Computed values

DFT-HSE06 predicts that TiVW₂ (F4̄3m) has a theoretical band gap Eg of 0.00 eV. HISS predicts that Ti₂C (dititanium carbide) (Cmcm) has a theoretical band gap Eg of 0.00 eV. DFT-HSE06 predicts that Mg₂SiO₄ (dimagnesium silicate) (P3̄m1) (under uniaxial strain of +1.2% in the [112̄0] direction) has a theoretical band gap Eg of 6.64 eV. Measurements on unstrained Mg2SiO4 (forsterite, Pnma) find a band gap of 8.7 eV (300 K, normal-incidence specular reflectance). DFT-PBEsol gives CN₄Ta₃Zr₂ (P3m1) (constrained to the Ta₃Nb₂CN₄ lattice) a theoretical band gap Eg of 0.00 eV.